rhombohedral Si1 Sn1 (space group R-3m, #166); GFN1-xTB (tight binding); lowest zone-center optical phonon frequency (negative if imaginary): 19.99 1/cm
trigonal Pt1 Se1 Te1 (space group P3m1, #156); r2SCAN+rVV10; lowest zone-center optical phonon frequency (negative if imaginary): 133.0 1/cm
tetragonal Ga1 Pt2 Sr1 Ti1 (space group I-4m2, #119), -1.5% equibiaxial strain in (001), other strain components zero; hybrid DFT (HSE06); lowest zone-center optical phonon frequency (negative if imaginary): 95.50 1/cm
orthorhombic S1 Se3 Te1 Zn5 (space group Imm2, #44); DFT (r2SCAN); lowest zone-center optical phonon frequency (negative if imaginary): 48.89 1/cm; Tr(κ_L)/3 at 300 K: 10.90 W/(m K); isotropic average of the lattice thermal conductivity tensor at 300 K in the absence of isotopic disorder: 11.30 W/(m K)
Rb3AsO4 (space group P63); DFT (r2SCAN); lowest zone-center optical phonon frequency (negative if imaginary): 38.35 1/cm; mean high-frequency relative permittivity: 2.131; directionally averaged long-wavelength refractive index: 1.460; optical birefringence (extraordinary minus ordinary): 0.012
cubic Bi1 In1 O2 Y6 (space group Fm-3m, #225), under uniaxial strain of +1% in the [110] direction; DFT (r2SCAN); lowest zone-center optical phonon frequency (negative if imaginary): 58.75 1/cm
TiTaMo2 (space group Pmmm); SevenNet-l3i5 (machine-learned potential); lowest zone-center optical phonon frequency (negative if imaginary): 107.0 1/cm
tetragonal Mo1 Rh2 W1 (space group P4/mmm, #123); DFT (r2SCAN); lowest zone-center optical phonon frequency (negative if imaginary): 125.3 1/cm; phonon-limited in-plane resistivity ρ_ab at 300 K: 7.299 μΩ cm; phonon-limited electrical resistivity ρ_c at 300 K: 7.820 μΩ cm; electron-phonon interaction constant lambda: 0.364; electron mean free path λ (300 K): 12.54 nm